First-principles data

At the r²SCAN level, hexagonal trisodium phosphide shows a hole mass (in the ab plane) of 1.6 m_e and a hole mass (along c) of 6.0 m_e.

At the r²SCAN+rVV10 level, Sr2SnBiP [P21/m] shows a hole mass (along b) of 0.82 m_e, a hole mass (at 2° from [101]) of 1.1 m_e and a hole mass (at 23° from [10−1]) of 2.8 m_e.

At the r²SCAN level, K2BaOsO4 [I-4m2] shows a hole mass (in the ab plane) of 12 m_e and a hole mass (along c) of 20 m_e.

At the r²SCAN+U level, Bi3MoO7 [C2] shows a hole mass (along b) of 2.8 m_e, a hole mass (at 12° from [10−1]) of 4.6 m_e and a hole mass (at 11° from [101]) of 6.7 m_e.

According to r²SCAN, K2CdSi [Cmcm] has a hole mass (along a) of 0.67 m_e, a hole mass (along c) of 0.80 m_e and a hole mass (along b) of 2.5 m_e.

According to r²SCAN+U, K(UO2)2(C2O4)2(OH)·2H2O [P21/m] has a hole mass (at 4° from [10−1]) of 1.4 m_e, a hole mass (along b) of 6.5 m_e and a hole mass (at 25° from the normal to the bc plane) of 28 m_e.

At the r²SCAN+rVV10 level, ThPoS [Pnma] shows a hole mass (along c) of 0.31 m_e, a hole mass (along b) of 0.39 m_e and a hole mass (along a) of 0.97 m_e.

At the r²SCAN+U level, Li3BiMnO6 [C2] shows a hole mass (at 4° from [101]) of 2.5 m_e, a hole mass (at 4° from [10−1]) of 16 m_e and a hole mass (along b) of 26 m_e.

At the r²SCAN level, Tl2AuF8 [C2/m] shows a hole mass (at 2° from a) of 17 m_e and a hole mass (along b) of 22 m_e.

According to r²SCAN+rVV10, Tl2InBr5 [I4mm] has a hole mass (in the ab plane) of 2.5 m_e and a hole mass (along c) of 3.3 m_e.

At the r²SCAN level, KTl2Zn2F7 [I4/mmm] shows a hole mass (in the ab plane) of 1.3 m_e and a hole mass (along c) of 41 m_e.

At the r²SCAN+rVV10 level, scandium sesquitelluride (Sc2Te3) [C2/m] shows a hole mass (along a) of 0.27 m_e, a hole mass (along b) of 0.29 m_e and a hole mass (normal to the ab plane) of 0.40 m_e.

At the r²SCAN level, tetragonal double perovskite Sr2CdWO6 shows a hole mass (in the ab plane) of 2.6 m_e and a hole mass (along c) of 45 m_e.

According to r²SCAN, Lu4Zr3O12 [P-1] has a hole mass (at 26° from [11−1]) of 8.3 m_e, a hole mass (at 12° from [111]) of 14 m_e and a hole mass (at 20° from [1−10]) of 18 m_e.

At the r²SCAN+rVV10 level, C15H20Cl2NRh [P21/m] shows a hole mass (along b) of 11 m_e.

At the r²SCAN+rVV10 level, Cs2BaThS4 [P2/m] shows a hole mass (along b) of 1.0 m_e, a hole mass (at 2° from the normal to the bc plane) of 1.1 m_e and a hole mass (at 2° from c) of 1.9 m_e.